DFT results

K2TaNbO6 (P4mm); r²SCAN; valence-band separation Ev1 − Ev2 0.05 eV
Ca5Sb2As2 (Cmce); r2SCAN+rVV10; elastic modulus c44 20.1 GPa; elastic modulus c55 34.5 GPa; elastic modulus c66 10.2 GPa
Na3CdIn3Br8 (R-3m); r2SCAN+rVV10 shifted to the HSE06 gap; E_onset (direct absorption, α = 1/μm) 3.60 eV; calculated blueshift of the absorption onset from the bandgap 0.72 eV; E_onset (direct absorption, α = 10/μm) 3.81 eV; direct-transition absorption coefficient α(589 nm) 0.00 per μm; ideal solar cell efficiency for a 0.5 μm thick absorber with direct absorption only 0.8 %
sodium vanadium jarosite (NaV3(SO4)2(OH)6); r2SCAN+U; electron effective mass 7.30 m0
Hf2ZrNbN (P4/mmm, tetragonal); r²SCAN; width of the hyperbolic region 0.00 eV; mean ε2 over 800–2500 nm (interband only, no Drude term) 33
NbIrZn (P-62m, hexagonal); r²SCAN; bulk modulus B0 220 GPa
NiRh6Ir (C2/m, monoclinic); r²SCAN; N(EF) including spin-orbit coupling 1.17 per eV per atom; atomisation energy per atom including spin-orbit effects 5.31 eV atom⁻¹
Y3RhIr2Ga2Sn (Amm2, orthorhombic); r²SCAN; real part ε1 of the complex permittivity for 633 nm light 0.11; imaginary permittivity ε″ at 633 nm 13